When Ca₂Cu₃Ga (P6₃/mmc) is calculated with PET-MAD-S 1.6 (machine-learned potential), the lowest zone-center optical phonon frequency (negative if imaginary) is 78.02 cm-1.
When CoPt (P4/nmm) is calculated with MEAM (force field), the lowest zone-center optical phonon frequency (negative if imaginary) is 93.16 cm-1.
When CsRb2LaF6 (C2/m) is calculated with DFT-PBEsol, the lowest zone-center optical phonon frequency (negative if imaginary) is -27.66 cm-1.
We ran SevenNet-l3i5 (machine-learned potential) on Y₂Ni₂Sn (P4/mbm) and found that its lowest zone-center optical phonon frequency (negative if imaginary) is 56.82 cm-1.
When HfPd₃Al₂ (P3̄m1) is calculated with SevenNet-0 (machine-learned potential), the lowest zone-center optical phonon frequency (negative if imaginary) is 43.50 cm-1.
When CrFeCoGa (F4̄3m) is calculated with MACE-MPA-0 (machine-learned potential), the lowest zone-center optical phonon frequency (negative if imaginary) is 183.6 cm-1.
When Nb₆Mo₅Ge (Immm) is calculated with DFT-PBEsol, the lowest zone-center optical phonon frequency (negative if imaginary) is 110.0 cm-1.
We ran DFT-PBEsol on BaCoGe (P4/nmm) and found that its lowest zone-center optical phonon frequency (negative if imaginary) is 63.66 cm-1.
When Pd₂Cu₂InSn (I4mm) is calculated with DFT-PBEsol, the lowest zone-center optical phonon frequency (negative if imaginary) is 71.46 cm-1.
When K2NaI3 (Immm) is calculated with PET-OMat-S (machine-learned potential), the lowest zone-center optical phonon frequency (negative if imaginary) is 11.39 cm-1.
We ran SevenNet-l3i5 (machine-learned potential) on Sc₃HfCu₂ (P4mm) and found that its lowest zone-center optical phonon frequency (negative if imaginary) is 59.99 cm-1.
We ran DFT-PBEsol on Ta2Nb9 (C2/m) and found that its lowest zone-center optical phonon frequency (negative if imaginary) is 86.17 cm-1.
We ran PET-OMAD-S (machine-learned potential) on silver antimony sulfide (P2/c) and found that its lowest zone-center optical phonon frequency (negative if imaginary) is 29.32 cm-1.
We ran PET-OMAD-S (machine-learned potential) on TiVW (P4/nmm) and found that its lowest zone-center optical phonon frequency (negative if imaginary) is 64.37 cm-1.
When WCo₂Ni (I4̄m2) is calculated with EAM (force field), the lowest zone-center optical phonon frequency (negative if imaginary) is 123.3 cm-1.
When Ra₂SrPtO₆ (Fm3̄m) is calculated with PET-MAD-S 1.6 (machine-learned potential), the lowest zone-center optical phonon frequency (negative if imaginary) is -76.00 cm-1.